Computed values

gas-phase reaction Ni(CO)3(N2) → Ni(CO)3 + N2; CCSD(T)//PBE0-D3(BJ); bond dissociation enthalpy at 298 K: 40.9 kJ/mol
gas-phase reaction GaH2(OMe) → GaH2 + OMe; r2SCAN-D4//PBE0-D3(BJ) (remark: not checked against measurements); bond dissociation enthalpy at 298 K: 370.7 kJ/mol
gas-phase reaction BiCl2(OtBu) → BiCl2 + OtBu; r2SCAN-D4//PBE0-D3(BJ) (remark: not checked against measurements); bond dissociation enthalpy at 298 K: 241.8 kJ/mol
gas-phase reaction AuMe(vtms) → AuMe + SiMe3(vinyl), vtms: vinyltrimethylsilane; CCSD(T)//PBE0-D3(BJ); bond dissociation enthalpy at 298 K: 121.2 kJ/mol
gas-phase reaction LaI3 → LaI2 + I; r2SCAN-D4//PBE0-D3(BJ) (remark: not checked against measurements); bond dissociation enthalpy at 298 K: 372.5 kJ/mol
the gas-phase reaction TeMe(NMe2) → TeMe + NMe2; ωB97M-V//PBE0-D3(BJ) (remark: not checked against measurements; spin-orbit coupling is treated only roughly); bond dissociation enthalpy at 298 K: 165.1 kJ/mol; Gibbs energy of reaction at 298 K and 1 bar: 114 kJ/mol; Gibbs energy of reaction at 500 K and 1 bar: 78 kJ/mol; Gibbs energy of reaction at 700 K and 1 bar: 44 kJ/mol
the gas-phase reaction TaCl4(NEtMe) → TaCl4 + NEtMe; PBE0-D3(BJ) (remark: not checked against measurements); bond dissociation enthalpy at 298 K: 298.7 kJ/mol; reaction entropy at 298 K and 1 bar: 191 J/(mol K)
gas-phase reaction Sn(NMe2)(OiPr)3 → Sn(OiPr)3 + NMe2; r2SCAN-D4//PBE0-D3(BJ) (remark: not checked against measurements); bond dissociation enthalpy at 298 K: 209.0 kJ/mol
the gas-phase reaction SeHBr → SeH + Br; r2SCAN-D4//PBE0-D3(BJ); bond dissociation enthalpy at 298 K: 210.3 kJ/mol
the gas-phase reaction SiCl3(OSiH3) → SiCl2(OSiH3) + Cl; r2SCAN-D4//PBE0-D3(BJ); bond dissociation enthalpy at 298 K: 455.8 kJ/mol
gas-phase reaction AlH2I → AlH2 + I; CCSD(T)//PBE0-D3(BJ) (remark: not checked against measurements); bond dissociation enthalpy at 298 K: 351.8 kJ/mol
gas-phase reaction ZrCl2(NH2)2 → ZrCl2(NH2) + NH2; ωB97M(2)//PBE0-D3(BJ) (remark: not checked against measurements); bond dissociation enthalpy at 298 K: 414.4 kJ/mol
gas-phase reaction Se(NEt2)2 → Se(NEt2) + NEt2; CCSD(T)//PBE0-D3(BJ) (remark: not checked against measurements); bond dissociation enthalpy at 298 K: 179.7 kJ/mol
gas-phase reaction WCl2(OiPr)4 → WCl(OiPr)4 + Cl; r2SCAN-D4//PBE0-D3(BJ); bond dissociation enthalpy at 298 K: 355.3 kJ/mol
gas-phase reaction TaCl5(AsH3) → TaCl5 + AsH3; ωB97M-V//PBE0-D3(BJ) (remark: not checked against measurements); bond dissociation enthalpy at 298 K: 45.0 kJ/mol; Gibbs energy of reaction at 298 K and 1 bar: -1 kJ/mol; Gibbs energy of reaction at 500 K and 1 bar: -33 kJ/mol; Gibbs energy of reaction at 700 K and 1 bar: -64 kJ/mol
gas-phase reaction WBr4 → WBr3 + Br; ωB97M(2)//PBE0-D3(BJ); bond dissociation enthalpy at 298 K: 317.2 kJ/mol
gas-phase reaction AlMe2(hmds) → AlMe2 + hmds, hmds: bis(trimethylsilyl)amido; r2SCAN-D4//PBE0-D3(BJ) (remark: not checked against measurements); bond dissociation enthalpy at 298 K: 444.6 kJ/mol
gas-phase reaction In(acac)3 → In(acac)2 + acac, acac: acetylacetonato; r2SCAN-D4//PBE0-D3(BJ) (remark: not checked against measurements); bond dissociation enthalpy at 298 K: 362.2 kJ/mol
gas-phase reaction InH2(OH) → InH2 + OH; PBE0-D3(BJ) (remark: not checked against measurements); bond dissociation enthalpy at 298 K: 373.2 kJ/mol; reaction entropy at 298 K and 1 bar: 142 J/(mol K)
gas-phase reaction AlF3(NH3) → AlF3 + NH3; ωB97M-V//PBE0-D3(BJ) (remark: this method missed its lab check); bond dissociation enthalpy at 298 K: 164.1 kJ/mol; Gibbs energy of reaction at 298 K and 1 bar: 124 kJ/mol; Gibbs energy of reaction at 500 K and 1 bar: 96 kJ/mol; Gibbs energy of reaction at 700 K and 1 bar: 69 kJ/mol
the gas-phase reaction GeBr → Ge + Br; ωB97M-V//PBE0-D3(BJ); bond dissociation enthalpy at 298 K: 324.7 kJ/mol; Gibbs energy of reaction at 298 K and 1 bar: 299 kJ/mol; Gibbs energy of reaction at 500 K and 1 bar: 281 kJ/mol; Gibbs energy of reaction at 700 K and 1 bar: 262 kJ/mol
the gas-phase reaction ReO3H → ReO3 + H; CCSD(T)//PBE0-D3(BJ) (remark: not checked against measurements); bond dissociation enthalpy at 298 K: 339.2 kJ/mol
gas-phase reaction ZnMe2(OMe2) → ZnMe2 + Me2O; ωB97M(2)//PBE0-D3(BJ) (remark: not checked against measurements); bond dissociation enthalpy at 298 K: 25.8 kJ/mol
gas-phase reaction PtBr → Pt + Br; r2SCAN-D4//PBE0-D3(BJ) (remark: not checked against measurements; spin-orbit coupling is treated only roughly; a ground state's spin is unsure; the program warned about an electronic state); bond dissociation enthalpy at 298 K: 281.6 kJ/mol